First-principles data

When a surface Mo atom (bonded to H and 10 Mo, and to Ta of the adsorbate; 0.1 Å above the adsorbate-free surface's top heavy atom) beside intact adsorbed Ta(NMe2)5 on bare (110)-oriented molybdenum surface (areal coverage of 0.89 per square nanometer) is calculated with r2SCAN+rVV10 (remark: partly dissociated, with a bond stretched by over 18%; at best metastable, as a reacted form is lower), the r(Mo-H) is 2.05 Å, the lower end of the Mo–Mo bond-length range is 2.65 Å, the largest bond length d(Mo–Mo) is 3.20 Å and the surface–adsorbate Mo–Ta bond length is 3.41 Å.